With GGA-PBEsol, we obtain for rock-salt ZnO (Fm-3m) (remark: doubtful: it includes the strain energy of another functional's geometry) a total-energy difference E − E_P42/mnm of 81.08 meV per atom.

With PET-OMat-S (machine-learned potential), we obtain for CrBr$_{2}$ (chromium dibromide) (P$\bar{3}$m1) (remark: doubtful: it includes the strain energy of another functional's geometry) a total-energy difference E − E_P42/mnm of 21.65 meV per atom.

With MS2, we obtain for hexagonal close-packed tantalum metal (remark: doubtful: it includes the strain energy of another functional's geometry) a total-energy difference E − E_P42/mnm of 291.0 meV per atom.

Calculations on MgO (magnesia) (P6$_{3}$/mmc) with DFT-LDA yield a total-energy difference E − E_P42/mnm of 470.7 meV per atom.

With r²SCAN, we obtain for VS2 (Pbcn) (remark: doubtful: it includes the strain energy of another functional's geometry) a total-energy difference E − E_P42/mnm of -45.96 meV per atom.

Calculations on WS2 (Pnma) with MACE-MPA-0 (machine-learned potential) yield a total-energy difference E − E_P42/mnm of 29.70 meV per atom.